DD-PBE0 on HSE06 geometries run on α-quartz SiO2 in P3221, Mg on Si's site next to a vacancy of O, charge +1, spin 1/2, about C1 symmetry, nucleus: Mg with 3 O at 1.80 to 1.96 Å, part of the defect, 1.96 Å from the atom with the most spin (remark: HSE06, which gave the structure, may spread the hole too far; the isotropic part lacks core polarization) finished: isotropic ²⁵Mg hyperfine coupling a = 3.46 MHz, axial ²⁵Mg hyperfine coupling b (A∥ = a + 2b) = -0.31 MHz
r²SCAN on HSE06 geometries run on MgO in Fm-3m, vacancy of Mg, charge +1, spin 3/2, about C2v symmetry, nucleus: Mg with 6 O at 2.01 to 2.23 Å, 2.23 Å from the atom with the most spin, mean of 3 alike (remark: HSE06, which gave the structure, may spread the hole too far; the isotropic part lacks core polarization) finished: isotropic ²⁵Mg hyperfine coupling a = 1.47 MHz, axial ²⁵Mg hyperfine coupling b (A∥ = a + 2b) = -0.21 MHz